Within HSE, Ca3Al3Sn2NbO14 (P321) is found to have an energy of formation of -2.67 eV/atom.
Within GGA-PBEsol, Ni2GeSi (Pmc21) is found to have an energy of formation of -0.47 eV/atom.
Within DFT-LDA, Al7P5As2 (R3m) (remark: doubtful: it includes the strain energy of another functional's geometry) is found to have an energy of formation of -0.57 eV/atom.
Within DFT-LDA, Hf2MoSe2Te4 (P3m1) (remark: doubtful: it includes the strain energy of another functional's geometry) is found to have an energy of formation of -0.54 eV/atom.
Within r²SCAN, AgRhSi2 (P21/m) (remark: doubtful: it includes the strain energy of another functional's geometry) is found to have an energy of formation of -0.22 eV/atom.
Within r²SCAN, PdNi6Au3Sn2 (P-3m1) is found to have an energy of formation of -0.03 eV/atom.
In3AsS3 (Cm) was studied in DFT-LDA (remark: doubtful: it includes the strain energy of another functional's geometry), where its energy of formation equals -0.46 eV/atom.
Within MS2, BiGaWO6 (P312) (remark: doubtful: it includes the strain energy of another functional's geometry) is found to have an energy of formation of -1.78 eV/atom.